Computed values

Ag2SiTeO6 (R3) | PBEsol | min. optical phonon freq. at Γ (imag. as negative) 76.82 cm⁻¹